Calculated properties

r2SCAN+rVV10 run on tetragonal CdS in #136, T/K = 300 finished: κL along a = 4.0 W/(m·K), κL along b = 4.0 W/(m·K), κ_lat (c axis) = 5.4 W/(m·K) [measured: CdS (greenockite, P63mc): thermal conductivity = 14 W/(m K) (in the basal plane), thermal conductivity = 16 W/(m K) (along c)]
r2SCAN + spin-orbit coupling run on DyAuPb in F-43m (remark: The undoped crystal's own electrons and holes change the coefficient by 10 μV/K or more up to 10²⁰ per cm³ at 300 K, up to 10²⁰ at 600 K and up to 10²⁰ at 900 K, and the second set's often at heavier doping and lower temperature too. Those values, of which some even have their sign reversed, hang on the overlap, and on giving electrons and holes the same relaxation time. r2SCAN can close a real gap. In the DFT code and without spin-orbit coupling, HSE06 gives these bands no gap) finished: carrier concentration n = p in the undoped material at room temperature = 7.2e+19 cm^-3, carrier concentration n = p in the undoped material at 600 K = 1.1e+20 cm^-3, carrier concentration n = p in the undoped material at 900 K = 1.5e+20 cm^-3
r2SCAN + spin-orbit coupling run on rock-salt PbSe in Fm-3m, electrons (remark: The undoped crystal's own electrons and holes change the coefficient by 10 μV/K or more up to 10¹⁸ per cm³ at 300 K, up to 10¹⁹ at 600 K and up to 10¹⁹ at 900 K, and the second set's often at heavier doping and lower temperature too. Those values hang on the gap, and on giving electrons and holes the same relaxation time. r2SCAN usually makes a gap too narrow. HSE06 gives these bands a gap of 0.14 eV) finished: thermopower S with 1e+18 carriers/cm³ at 600 K = -42 μV K⁻¹, thermopower S with 1e+19 carriers/cm³ at 600 K = -162 μV K⁻¹, thermopower S with 1e+20 carriers/cm³ at 600 K = -102 μV K⁻¹
r2SCAN and r2SCAN+rVV10 run on wurtzite InP finished: no = 3.031, refractive index for polarisation parallel to the c-axis = 3.073 [measured: InP (F-43m): refractive index = 3.1 (approximate); InP (phase not stated): refractive index = 3.1 (high-frequency optical limit)]